Calculated properties

SrCa2BN3 (space group No. 123) by r2SCAN + SOC (remark: The undoped crystal's own electrons and holes change the coefficient by 10 μV/K or more up to 10¹⁹ per cm³ at 600 K and up to 10¹⁹ at 900 K, and the second set's often at heavier doping and lower temperature too. Those values, of which some even have their sign reversed, hang on the gap, and on giving electrons and holes the same relaxation time. r2SCAN usually makes a gap too narrow. HSE06 gives these bands a gap of 0.87 eV) => intrinsic charge-carrier density (n_i, 300 K) 2.6e+15 cm^-3, intrinsic charge-carrier density (n_i, 600 K) 6.5e+17 cm^-3, intrinsic charge-carrier density (n_i, 900 K) 5.3e+18 cm^-3
BeCdGe2P4 (space group I-4) by HSE06 + SOC => intrinsic charge-carrier density (n_i, 900 K) 2e+15 cm^-3
AgPtAsS2 (space group No. 36) by r2SCAN + SOC (remark: The undoped crystal's own electrons and holes change the coefficient by 10 μV/K or more up to 10¹⁸ per cm³ at 300 K, up to 10¹⁹ at 600 K and up to 10²⁰ at 900 K, and the second set's often at heavier doping and lower temperature too. Those values, of which some even have their sign reversed, hang on the gap, and on giving electrons and holes the same relaxation time. r2SCAN usually makes a gap too narrow. HSE06 gives these bands a gap of 0.69 eV) => intrinsic charge-carrier density (n_i, 300 K) 2.2e+17 cm^-3, intrinsic charge-carrier density (n_i, 600 K) 5.9e+18 cm^-3, intrinsic charge-carrier density (n_i, 900 K) 3e+19 cm^-3
PtSnTe (space group No. 29) by HSE06 + SOC => intrinsic charge-carrier density (n_i, 300 K) 4.3e+17 cm^-3, intrinsic charge-carrier density (n_i, 600 K) 7.7e+18 cm^-3, intrinsic charge-carrier density (n_i, 900 K) 2.9e+19 cm^-3